DFT results

## TaVN (P4/nmm)
MACE-MPA-0 (machine-learned potential) results
lowest zone-center optical phonon frequency (negative if imaginary): 64.02 cm⁻¹

## CdWN2 (P63/mmc)
DFT (PBEsol) results
lowest zone-center optical phonon frequency (negative if imaginary): 29.95 cm⁻¹

## LiIn5S4Se4 (P-42m)
DFT (PBEsol) results
lowest zone-center optical phonon frequency (negative if imaginary): 41.39 cm⁻¹

## Al7P2As3Sb2 (Cm)
PET-OMat-S (machine-learned potential) results
lowest zone-center optical phonon frequency (negative if imaginary): 52.16 cm⁻¹